Simulation summary

NaHg2AcF8 [P2/m, No. 10] by r2SCAN → principal EFG component Vzz at the Hg site -12.0 ×10²¹ V/m², η of the EFG at Hg 0.33
Y2PdPt [P4/mmm, No. 123] by r2SCAN → principal EFG component Vzz at the Pt site 2.13 ×10²¹ V/m², η of the EFG at Pt 0.00
Pt2AgB [Cmcm, No. 63] by r2SCAN → principal EFG component Vzz at the Pt site -9.90 ×10²¹ V/m², η of the EFG at Pt 0.05, principal EFG component Vzz at the B site -0.28 ×10²¹ V/m²
Sr6Au2S [Pnnm] by r2SCAN → principal EFG component Vzz at the Au site 5.26 ×10²¹ V/m², η of the EFG at Au 0.29, Au quadrupolar coupling constant CQ (absolute value) 69.5 MHz, highest NQR transition frequency for Au 35.2 MHz
LaScZrIr2 [I-4m2] by r2SCAN → principal EFG component Vzz at the Ir site -26.5 ×10²¹ V/m², η of the EFG at Ir 0.01, Ir quadrupolar coupling constant CQ (absolute value) 523 MHz, highest NQR transition frequency for Ir 262 MHz
CoNiPt [I4mm] by r2SCAN → principal EFG component Vzz at the Pt site 12.6 ×10²¹ V/m², η of the EFG at Pt 0.00
IrSF [R3m, No. 160] by r²SCAN+rVV10 → principal EFG component Vzz at the Ir site -2.27 ×10²¹ V/m², η of the EFG at Ir 0.00, Ir quadrupolar coupling constant CQ (absolute value) 44.9 MHz, highest NQR transition frequency for Ir 22.4 MHz
MoPdPt6 [P4/mmm, No. 123] by r2SCAN → principal EFG component Vzz at the Pd site -0.71 ×10²¹ V/m²
RbAuS3 [C2/c] by r²SCAN+rVV10 → principal EFG component Vzz at the Au site -55.8 ×10²¹ V/m², η of the EFG at Au 0.09
Pd2PtAg6 [C2/m, No. 12] by r2SCAN → principal EFG component Vzz at the Pt site 1.77 ×10²¹ V/m², η of the EFG at Pt 0.03
Mg3IrAl3Si2 [P-62m, No. 189] by r2SCAN → principal EFG component Vzz at the Ir site 7.76 ×10²¹ V/m², η of the EFG at Ir 0.00
AuS2Cl2 [P-1, No. 2] by r²SCAN+rVV10 → principal EFG component Vzz at the Au site -12.6 ×10²¹ V/m², η of the EFG at Au 0.68, Au quadrupolar coupling constant CQ (absolute value) 167 MHz, highest NQR transition frequency for Au 89.8 MHz